Calculated properties

According to r²SCAN, a (001) slab of PrCuGe2 (space group Cmcm) has an E_surf of 0.95 J/m^2.